Calculated properties

## B4P3Sb [P3m1], -0.5% strain applied along the [1-100] axis
HSE06 hybrid DFT results
calculated Eg^dir: 1.948 eV

## Rb2CaThSe4 [P2/m]
DFT (PBEsol) results
calculated Eg^dir: 1.981 eV

## Al5Bi2AsSb2 [R3m]
HLE16 results
remark: doubtful: the gap is so narrow that the bands may be crossed or inverted
calculated Eg^dir: 0.138 eV

## MgCd3Se4 [P-43m], on the lattice of MgCd3S4
HSE06 hybrid DFT results
calculated Eg^dir: 2.426 eV

## Rb2NaGaI4 [P2/m]
DFT-LDA results
calculated Eg^dir: 2.831 eV

## CdMg3ZnS2Te3 [Cm], -1.6% isotropic strain within the (001) plane
PBEsol+D3 results
calculated Eg^dir: 1.338 eV

## ScNaTe2 [R3m]
TASK results
calculated Eg^dir: 2.062 eV

## Ag2TeBr6 [R-3]
HSE06+D3(BJ) results
calculated Eg^dir: 2.994 eV
hole effective mass mh* harmonically averaged over directions: 1.187 m₀
modulus of rigidity (Hill average): 8.84 GPa
VRH Young's modulus: 23.19 GPa
stiffness matrix element C11: 38.54 GPa
stiffness matrix element C12: 18.83 GPa

## CaZnP [C2/m], +2% strain applied along the [010] axis
HSE12s results
calculated Eg^dir: 1.176 eV
strain energy: 2.137 meV per atom
uniaxial stress (+ tensile, − compressive): 1.532 GPa

## AlGa2NAs2 [Imm2], +2.25% [100] uniaxial strain, lateral dimensions fixed
r2SCAN meta-GGA results
remark: doubtful: the gap is so narrow that the bands may be crossed or inverted
calculated Eg^dir: 0.046 eV

## Cd2HgZnS4 [R3m]
HSE06 hybrid DFT results
calculated Eg^dir: 1.619 eV

## barium hexafluoroplumbate [R-3], +2.25% shear deformation between [1-100] and [0001]
HSE06 hybrid DFT results
calculated Eg^dir: 5.500 eV